Simulation summary

hybrid DFT (HSE06) predicts that W on Nb's site in ScNbO4 in Pnc2 has a (+/0) donor level above the valence band of 3.69 eV, a (+/0) donor level below the conduction band of 1.23 eV, a (0/-) acceptor level above the valence band of 4.60 eV and a (0/-) acceptor level below the conduction band of 0.32 eV.

r2SCAN with HSE06 band edges gives Pr at the Sr position (Pr_Sr) in Zr₃Sr₂O₈ in C2/m, no. 12 (remark: further charges may be stable; 4f levels left out) a (+/0) donor level above the valence band of 4.87 eV and a (+/0) donor level below the conduction band of 0.64 eV.

r2SCAN with HSE06 band edges predicts that Al at the Mg position (Al_Mg) in ordered Mg₀.₂Zn₀.₈S in P3m1, no. 156 (Wyckoff position 1a (0, 0, 0.2)) has a (+/0) donor level above the valence band of 3.40 eV and a (+/0) donor level below the conduction band of 0.05 eV.

r2SCAN+rVV10 with HSE06 band edges predicts that P vacancy in Rb4Th2(P2Se6)3 in P-1 (site 2i at 0.22 0.09 0.85) (remark: further charges may be stable) has a (+/-) transition level above the valence band of 1.20 eV and a (+/-) transition level below the conduction band of 1.14 eV.

PBE0 predicts that Ba on Hf's site next to Sc on Hf's site in monoclinic HfO2 in P21/c (remark: the host may rearrange around Ba_Hf–Sc_Hf(-1)) has a (-/3-) transition level above the valence band of 2.49 eV.

r2SCAN with HSE06 band edges gives Ta on Ti's site in K2TiO3 in Cmcm (remark: further charges may be stable) a (+/0) donor level above the valence band of 3.78 eV and a (+/0) donor level below the conduction band of 1.41 eV.

DD-RSH-CAM predicts that a Li interstitial defect (Liᵢ) in Mo₂O₁₁P₂ in Pnma, no. 62 (remark: further charges may be stable) has a (+/0) donor level above the valence band of 4.54 eV and a (+/0) donor level below the conduction band of 1.70 eV.

r2SCAN+rVV10 with HSE06 band edges predicts that a H interstitial defect (Hᵢ) in CaAl2Si2-type Cd₂BaAs₂ in P3̄m1, no. 164 has a (+/-) transition level above the valence band of 0.54 eV and a (+/-) transition level below the conduction band of 0.45 eV.